Computed values

Rh [Fm-3m, No. 225], under uniaxial tension along [211], all other stress components relaxed / r2SCAN / E (small strain) 432 GPa
CoAl [Pm-3m, No. 221], under uniaxial tension along [100], all other stress components relaxed / r2SCAN / E (small strain) 281 GPa